First-principles data

Task: estimate the rev-vdW-DF2 result for the band of the antisymmetric C-H stretch of CH2 bonded to C and Zn (one mode per cell) at the reacting site after the step O-SiMe3* + ZnEt2 → O-ZnEt* + SiMe3Et (earlier: SiMe3(NMe2) binds at O-H and loses NMe2 as HNMe2) on α-cristobalite SiO2(101) with 4.9 single silanols per nm² (1.6 nm² cell) (remark: such values missed their lab check in r2SCAN+rVV10; the product may have lower forms).
Answer: band position (harmonic approximation) 2957 1/cm